Simulation summary

At the DFT (r2SCAN) level, a Ga atom (bonded to 4 O; 1.38 Å from the defect) at an O vacancy (charge +2; the missing O was bonded to 2 Ga and 1 Zn; nearest metals Ga at 1.4 Å, Zn at 2.2 Å, Ga at 2.5 Å, Zn at 2.7 Å and Zn at 2.8 Å) in amorphous phase of In-Ga-Zn-O with 2:1:3 cation stoichiometry (remark: such values missed their lab check; a learned potential made the glass; includes a lasting rearrangement of the glass) shows a quadrupole coupling C_Q of ⁷¹Ga of 10.0 MHz and a field-gradient asymmetry η of 0.26.
According to LAK on r2SCAN geometries, a Ga atom (bonded to 5 O; 3.22 Å from the defect) at an O vacancy holding one H (charge -1; as H on metal; the missing O was bonded to 1 In and 2 Ga; nearest metals Ga at 1.7 Å, Ga at 1.9 Å, In at 2.2 Å, In at 3.2 Å and Ga at 3.5 Å) in amorphous indium gallium oxide with an atomic In:Ga ratio of 1:2 (remark: such values missed their lab check; a learned potential made the glass; the structure isn't a minimum in HSE06; metals trap two of the electrons, and in HSE06 such forms are almost never as stable as charge +1) has a quadrupole coupling C_Q of ⁷¹Ga of 17.3 MHz.
At the r2SCAN with semicore states level, a Ga atom (bonded to 4 O at 1.82 to 1.90 Å) in amorphous phase of In-Ga-Zn-O with 2:3:1 cation stoichiometry (non-defective cell, melt-quench realization 5) (remark: such values missed their lab check; a learned potential made the glass) shows a quadrupole coupling C_Q of ⁷¹Ga of 17.6 MHz.
At the LAK on r2SCAN geometries level, a Ga atom (bonded to 4 O; 3.89 Å from the defect) at an O vacancy holding two H (charge +2; as one H on metal and a hydroxyl; the missing O was bonded to 4 In; nearest metals In at 2.1 Å, In at 2.3 Å, In at 2.3 Å, In at 2.6 Å and Ga at 3.5 Å) in amorphous In-Ga-Zn oxide (In:Ga:Zn = 3:1:2) (remark: such values missed their lab check; a learned potential made the glass) shows a quadrupole coupling C_Q of ⁷¹Ga of 11.5 MHz.
According to HSE06 on r2SCAN geometries, a Ga atom (neighbours O at 1.82, 1.83 and 1.90 Å; H at 1.70 Å; nearest metal Zn at 3.08 Å; 1.7 Å from the defect) at an O vacancy holding one H (charge +1; as H on metal; the missing O was bonded to 1 Ga and 2 Zn; nearest metals Zn at 1.8 Å, Ga at 1.8 Å, Ga at 2.8 Å, Zn at 2.9 Å and Zn at 3.4 Å) in amorphous phase of In-Ga-Zn-O with 1:3:6 cation stoichiometry (remark: such values missed their lab check; a learned potential made the glass) has a quadrupole coupling C_Q of ⁷¹Ga of -19.0 MHz and a field-gradient asymmetry η of 0.78.
At the DFT (r2SCAN) level, a Ga atom (bonded to 5 O; 3.56 Å from the defect) at interstitial H (charge +1; as a hydroxyl; nearest metals Ga at 2.3 Å, In at 2.6 Å, Ga at 2.8 Å, Ga at 2.8 Å and Ga at 2.9 Å) in amorphous phase of In-Ga-Zn-O with 1:2:1 cation stoichiometry (remark: such values missed their lab check; a learned potential made the glass; the sign means little, as η is near 1) shows a quadrupole coupling C_Q of ⁷¹Ga of 8.1 MHz and a field-gradient asymmetry η of 0.94.
According to DFT (r2SCAN), a Ga atom (bonded to 4 O; 3.05 Å from the defect) at interstitial H (charge +1; as a hydroxyl; nearest metals In at 2.6 Å, In at 2.7 Å, In at 2.8 Å, In at 2.9 Å and Ga at 3.1 Å) in amorphous phase of In-Ga-Zn-O with 4:2:3 cation stoichiometry (remark: such values missed their lab check; a learned potential made the glass) has a quadrupole coupling C_Q of ⁷¹Ga of 13.9 MHz and a field-gradient asymmetry η of 0.41.
According to LAK on r2SCAN geometries, a Ga atom (neighbours O at 1.83, 1.86, 1.91 and 1.93 Å; nearest metal Ga at 2.72 Å; 2.26 Å from the defect) at an O vacancy (charge +2; the missing O was bonded to 3 Ga; nearest metals Ga at 1.8 Å, Ga at 2.3 Å, Ga at 2.4 Å, Ga at 2.5 Å and In at 3.5 Å) in amorphous indium gallium oxide with an atomic In:Ga ratio of 1:5 (remark: such values missed their lab check; a learned potential made the glass) has a quadrupole coupling C_Q of ⁷¹Ga of 32.7 MHz and a field-gradient asymmetry η of 0.39.
According to HSE06 on r2SCAN geometries, a Ga atom (bonded to 4 O; 3.09 Å from the defect) at an O vacancy (charge +2; the missing O was bonded to 2 Ga and 1 Zn; nearest metals Zn at 2.1 Å, Ga at 2.1 Å, Ga at 2.5 Å, Ga at 3.1 Å and Ga at 3.7 Å) in amorphous Ga-Zn oxide (Ga:Zn = 1:1) (remark: such values missed their lab check; a learned potential made the glass; includes a lasting rearrangement of the glass; the sign means little, as η is near 1) has a quadrupole coupling C_Q of ⁷¹Ga of 16.9 MHz.
According to DFT (r2SCAN), a Ga atom (bonded to 5 O; 3.78 Å from the defect) at an O vacancy holding one H (charge -1; as H on metal; the missing O was bonded to 3 Ga; nearest metals Ga at 1.9 Å, Ga at 2.0 Å, Ga at 2.5 Å, Ga at 2.9 Å and Zn at 3.0 Å) in amorphous gallium zinc oxide with an atomic Ga:Zn ratio of 5:1 (remark: such values missed their lab check; a learned potential made the glass; metals trap two of the electrons; includes a lasting rearrangement of the glass; the sign means little, as η is near 1) has a quadrupole coupling C_Q of ⁷¹Ga of 15.0 MHz and a field-gradient asymmetry η of 0.96.
According to r2SCAN with semicore states, a Ga atom (bonded to 5 O at 1.86 to 2.02 Å) in amorphous In-Ga-Zn oxide (In:Ga:Zn = 3:2:1) (defect-free, quenched sample 7) (remark: such values missed their lab check; a learned potential made the glass) has a quadrupole coupling C_Q of ⁷¹Ga of 15.6 MHz.
According to r2SCAN with semicore states, a Ga atom (bonded to 4 O at 1.83 to 1.87 Å) (the highest in coupling of 3 such) in amorphous Ga-Zn oxide (Ga:Zn = 1:2) (defect-free, quenched sample 5) (remark: such values missed their lab check; a learned potential made the glass) has a quadrupole coupling C_Q of ⁷¹Ga of 17.5 MHz.